| Crystal | Space group | Case | Method | Remark | Result | observed |
|---|---|---|---|---|---|---|
| ordered TiGe₀.₂₅Si₁.₇₅ | C2, monoclinic | Ta_Ti (site 2 of 3), 1-in-8 replacement | DFT-PBE | - | substitutional energy 0.2 eV | - |
| chalcopyrite AgInS2 | I-42d | (110) surface, 8.4 Å film | HSE06@PBE | - | computed electronic band gap 2.1 eV | bulk AgInS2 (chalcopyrite, I-42d): band gap 1.87 eV (direct) |
| ordered SnS₁.₈Se₀.₂ | Cm, monoclinic | sheet, 2-layer | PBE+D3(BJ) | doubtful | me* 0.39 m_e | - |
| Hf₂CSn MAX phase | P6₃/mmc, hexagonal | N_C, N doping level: 25% | DFT-r2SCAN | - | DOS near EF (about ±0.4 eV) 0.342 states/eV per atom | - |